Relaxed structures from a DFT study of Ni(cyclo[C(CHCH3)CHCHCHCH])(EtCp) adsorbed on Ni/Si-terminated NiSi(111) precovered with 1.3 (EtCp) per nm²

They can include metastable forms and reference structures, such as a clean host or a free molecule. Learned potentials proposed many of the starting structures, and made any amorphous part.

A slab (C28H35Ni57Si64), relaxed in rev-vdW-DF2 with the first 68 atoms held:
184
Lattice="12.7812 0 0 -2.3901 12.0786 0 0 0 27.5" pbc="T T F"
Si 12.391 1.375 6
Si 5.402 4.395 6
Si 11.195 7.415 6
Si 4.207 10.434 6
Ni 7.761 0.351 6.214
Ni 0.773 3.371 6.214
Ni 6.566 6.391 6.214
Ni -0.422 9.41 6.214
Si 2.795 2.331 6.349
Si 8.588 5.351 6.349
Si 1.6 8.37 6.349
Si 7.393 11.39 6.349
Si 8.068 2.721 6.425
Si 1.08 5.741 6.425
Si 6.873 8.76 6.425
Si -0.115 11.78 6.425
Ni 10.09 1.681 6.56
Ni 3.102 4.701 6.56
Ni 8.895 7.721 6.56
Ni 1.907 10.74 6.56
Si 5.46 0.657 6.774
Si 11.253 3.677 6.774
Si 4.265 6.697 6.774
Si 10.058 9.716 6.774
Ni 4.741 2.824 7.511
Ni 10.534 5.844 7.511
Ni 3.546 8.863 7.511
Ni 9.339 11.883 7.511
Ni 1.213 1.257 7.78
Ni 7.007 4.277 7.78
Ni 0.018 7.296 7.78
Ni 5.811 10.316 7.78
Si 7.483 0.404 8.517
Si 0.494 3.424 8.517
Si 6.288 6.443 8.517
Si -0.701 9.463 8.517
Ni 8.646 2.4 8.731
Ni 1.658 5.42 8.731
Ni 7.451 8.439 8.731
Ni 0.463 11.459 8.731
Si 10.668 1.36 8.866
Si 3.16 1.75 8.942
Si 3.68 4.379 8.866
Si 8.953 4.77 8.942
Si 9.473 7.399 8.866
Si 1.965 7.789 8.942
Si 2.485 10.419 8.866
Si 7.758 10.809 8.942
Ni 5.182 0.71 9.077
Ni 10.975 3.73 9.077
Ni 3.987 6.749 9.077
Ni 9.78 9.769 9.077
Si 6.345 2.706 9.291
Si -0.643 5.725 9.291
Si 5.15 8.745 9.291
Si -1.838 11.765 9.291
Ni -0.167 1.853 10.028
Ni 5.627 4.873 10.028
Ni -1.362 7.892 10.028
Ni 4.432 10.912 10.028
Ni 9.087 0.286 10.296
Ni 2.099 3.305 10.296
Ni 7.892 6.325 10.296
Ni 0.903 9.345 10.296
Si 8.368 2.453 11.033
Si 1.38 5.472 11.033
Si 7.173 8.492 11.033
Si 0.185 11.512 11.033
Ni 2.556 7.484 11.223
Ni 3.734 1.442 11.271
Ni 9.533 4.476 11.323
Ni 8.333 10.495 11.256
Si 5.753 0.355 11.435
Si 11.532 3.385 11.432
Si 4.038 3.808 11.429
Si 4.543 6.412 11.418
Si 10.317 9.409 11.438
Si 11.045 0.757 11.454
Si 9.849 6.804 11.472
Si 2.853 9.824 11.497
Ni 6.056 2.72 11.564
Ni -0.899 5.75 11.592
Ni 4.881 8.773 11.599
Ni -2.106 11.773 11.582
Si 1.442 1.727 11.733
Si 7.24 4.718 11.746
Si 0.292 7.744 11.711
Si 6.055 10.784 11.73
Ni 7.688 0.885 12.585
Ni 0.661 3.919 12.598
Ni 6.446 6.894 12.599
Ni -0.55 9.925 12.578
Ni 9.93 2.271 12.807
Ni 2.94 5.354 12.812
Ni 1.734 11.39 12.831
Ni 8.722 8.328 12.85
Si 3.32 1.351 13.649
Ni 4.48 3.394 13.626
Si 2.243 7.443 13.608
Ni 11.584 0.351 13.663
Si 9.123 4.326 13.713
Ni 10.35 6.339 13.704
Ni 3.381 9.487 13.728
Si 7.98 10.393 13.652
Ni -0.132 7.634 13.822
Ni 1.03 1.698 13.885
Si 6.421 2.308 13.941
Ni 6.824 4.552 13.9
Ni 5.641 10.757 13.865
Si 11.819 2.678 14.013
Si 4.84 5.682 14.03
Si 5.577 8.552 14.006
Si -1.429 11.557 13.989
Si 3.671 11.87 14.013
Si -0.347 5.371 14.114
Si 10.635 8.641 14.074
Si 2.284 3.65 14.237
Si 1.094 9.645 14.222
Si 9.361 0.563 14.269
Si 8.08 6.607 14.257
Ni 10.742 4.048 15.37
C 5.883 7.699 15.719
C -1.093 10.717 15.697
C 4.951 6.465 15.827
C 10.792 9.46 15.848
C 0.546 5.205 15.903
C 0.347 10.194 15.942
C 1.763 4.28 16.012
C 7.309 7.12 15.969
H 7.84 1.057 16.11
C 8.904 0.754 16.164
H 0.769 6.239 16.19
H 3.947 6.721 16.207
H 9.793 9.699 16.249
H 8.701 3.417 16.35
H 2.655 4.834 16.35
H 1.008 10.962 16.377
H 2.477 1.485 16.492
H 4.63 3.72 16.46
H 7.976 7.846 16.466
H 5.639 8.422 16.52
H 6.213 10.594 16.494
H -1.352 11.454 16.478
C -0.541 4.57 16.711
C 5.727 5.506 16.695
C -1.154 8.562 16.717
C 7.023 5.883 16.767
H 2.005 7.969 16.831
C 0.132 8.979 16.805
C 6.733 11.502 16.793
C 9.629 3.142 16.883
C 9.738 1.701 16.975
C 1.345 3.213 16.976
H 11.235 7.654 17.185
C 0.05 3.405 17.347
C 5.088 4.298 17.291
H 11.591 5.239 17.291
H 7.797 5.333 17.298
C 2.232 2.086 17.396
H 6.809 2.978 17.448
C 1.258 8.346 17.56
H 3.203 2.489 17.727
C 7.679 11.63 17.773
C 10.432 0.934 17.903
H 4.239 4.626 17.923
H -0.487 2.736 18.01
H 2.457 10.135 17.959
C 6.009 3.381 18.087
H 9.659 4.976 18.088
H 0.886 7.472 18.12
H 0.71 0.718 18.161
C 9.723 3.884 18.211
H 8.072 10.822 18.391
C 1.659 1.176 18.48
H 5.452 2.528 18.501
C 1.978 9.312 18.511
H 2.362 0.364 18.716
H 11.091 1.31 18.684
H 10.648 3.674 18.761
H 8.89 3.577 18.869
H 6.48 3.915 18.926
H 2.766 8.787 19.07
H 1.276 9.749 19.237
H 1.465 1.738 19.407

A slab (C28H35Ni57Si64), relaxed in rev-vdW-DF2 with the first 68 atoms held:
184
Lattice="12.7812 0 0 -2.3901 12.0786 0 0 0 27.5" pbc="T T F"
Si 12.391 1.375 6
Si 5.402 4.395 6
Si 11.195 7.415 6
Si 4.207 10.434 6
Ni 7.761 0.351 6.214
Ni 0.773 3.371 6.214
Ni 6.566 6.391 6.214
Ni -0.422 9.41 6.214
Si 2.795 2.331 6.349
Si 8.588 5.351 6.349
Si 1.6 8.37 6.349
Si 7.393 11.39 6.349
Si 8.068 2.721 6.425
Si 1.08 5.741 6.425
Si 6.873 8.76 6.425
Si -0.115 11.78 6.425
Ni 10.09 1.681 6.56
Ni 3.102 4.701 6.56
Ni 8.895 7.721 6.56
Ni 1.907 10.74 6.56
Si 5.46 0.657 6.774
Si 11.253 3.677 6.774
Si 4.265 6.697 6.774
Si 10.058 9.716 6.774
Ni 4.741 2.824 7.511
Ni 10.534 5.844 7.511
Ni 3.546 8.863 7.511
Ni 9.339 11.883 7.511
Ni 1.213 1.257 7.78
Ni 7.007 4.277 7.78
Ni 0.018 7.296 7.78
Ni 5.811 10.316 7.78
Si 7.483 0.404 8.517
Si 0.494 3.424 8.517
Si 6.288 6.443 8.517
Si -0.701 9.463 8.517
Ni 8.646 2.4 8.731
Ni 1.658 5.42 8.731
Ni 7.451 8.439 8.731
Ni 0.463 11.459 8.731
Si 10.668 1.36 8.866
Si 3.16 1.75 8.942
Si 3.68 4.379 8.866
Si 8.953 4.77 8.942
Si 9.473 7.399 8.866
Si 1.965 7.789 8.942
Si 2.485 10.419 8.866
Si 7.758 10.809 8.942
Ni 5.182 0.71 9.077
Ni 10.975 3.73 9.077
Ni 3.987 6.749 9.077
Ni 9.78 9.769 9.077
Si 6.345 2.706 9.291
Si -0.643 5.725 9.291
Si 5.15 8.745 9.291
Si -1.838 11.765 9.291
Ni -0.167 1.853 10.028
Ni 5.627 4.873 10.028
Ni -1.362 7.892 10.028
Ni 4.432 10.912 10.028
Ni 9.087 0.286 10.296
Ni 2.099 3.305 10.296
Ni 7.892 6.325 10.296
Ni 0.903 9.345 10.296
Si 8.368 2.453 11.033
Si 1.38 5.472 11.033
Si 7.173 8.492 11.033
Si 0.185 11.512 11.033
Ni 3.728 1.424 11.228
Ni 9.559 4.447 11.195
Ni 8.321 10.505 11.279
Si 5.751 0.387 11.387
Si 11.044 0.779 11.426
Si 11.56 3.393 11.383
Si 4.549 6.428 11.427
Ni 2.543 7.508 11.422
Si 10.299 9.402 11.421
Si 4.074 3.746 11.454
Si 9.814 6.82 11.453
Si 2.88 9.822 11.54
Ni 6.099 2.736 11.612
Ni -0.929 5.765 11.568
Ni -2.106 11.799 11.609
Si 7.294 4.7 11.696
Ni 4.917 8.785 11.746
Si 6.031 10.81 11.713
Si 0.22 7.767 11.763
Si 1.406 1.735 11.879
Ni 6.517 6.825 12.533
Ni -0.546 9.933 12.528
Ni 7.66 0.927 12.616
Ni 0.687 3.921 12.574
Ni 2.945 5.284 12.733
Ni 9.952 2.318 12.792
Ni 1.713 11.391 12.785
Ni 8.609 8.32 12.934
Si 9.217 4.373 13.545
Si 3.343 1.397 13.558
Ni 10.335 6.476 13.619
Si 7.985 10.503 13.63
Ni 11.508 0.435 13.656
Ni 4.58 3.402 13.757
Ni 6.872 4.612 13.844
Si 2.054 7.22 13.829
Si 6.217 8.605 13.844
Si 11.829 2.88 13.936
Si -0.477 5.436 13.932
Si 4.91 5.702 13.925
Ni -0.191 7.703 13.946
Ni 3.29 9.569 13.888
Ni 5.634 10.78 13.854
Si 3.652 11.864 13.902
Si 10.599 8.786 14.002
Si -1.863 11.194 14.021
Ni 1.051 1.792 14.203
Si 6.609 2.342 14.203
Si 2.382 3.661 14.189
Si 9.275 0.673 14.254
Si 0.988 9.747 14.254
Si 8.19 6.462 14.372
Ni 4.829 1.051 15.253
C 4.488 6.809 15.434
C 5.362 8.087 15.502
C 3.002 7.251 15.562
C 4.389 9.219 15.691
C -0.937 11.388 15.72
C 3.068 8.743 15.778
C 7.497 2.173 15.932
C 0.418 10.662 15.917
C 1.698 0.771 16.018
C 8.767 1.293 16.026
H 4.707 10.148 16.165
H 12.43 1.19 16.345
C 0.64 1.655 16.293
H 7.675 3.184 16.323
H 4.737 6.158 16.292
H 6.075 8.053 16.336
H 7.653 9.467 16.316
H 9.646 1.836 16.427
H 2.217 5.427 16.387
C 8.305 6.586 16.379
H 2.319 9.239 16.397
H -1.681 10.989 16.438
C 3.089 0.907 16.49
H 9.174 4.464 16.455
C 1.328 11.733 16.478
C 2.214 6.504 16.642
H 1.155 6.82 16.594
C 6.367 1.456 16.69
H 4.381 3.596 16.749
C 9.308 5.52 16.681
H 7.285 6.391 16.748
H 0.308 9.857 16.668
H 0.075 3.681 16.821
C 8.331 0.158 16.89
C 8.956 7.837 16.889
H 3.377 1.737 17.133
C 0.786 2.898 17.13
H 1.796 3.326 17.065
H 5.96 4.303 17.085
H 2.149 11.46 17.14
C 7.018 0.228 17.198
C 10.44 6.096 17.175
C 8.292 9.15 17.158
H 6.617 11.434 17.186
C 10.221 7.517 17.304
H 9.069 9.928 17.257
H 11.366 5.577 17.421
C 5.182 3.644 17.505
H 10.941 8.23 17.71
C 5.752 2.269 17.841
H 4.109 11.575 17.826
C 2.741 6.707 18.066
H 0.58 2.662 18.191
H 3.789 6.386 18.169
H 4.997 1.656 18.365
H 4.787 4.126 18.412
H 2.69 7.767 18.363
H 6.659 8.35 18.391
C 7.469 9.093 18.459
H 6.567 2.411 18.581
H 7.014 10.065 18.701
H 2.145 6.129 18.787
H 8.114 8.8 19.3
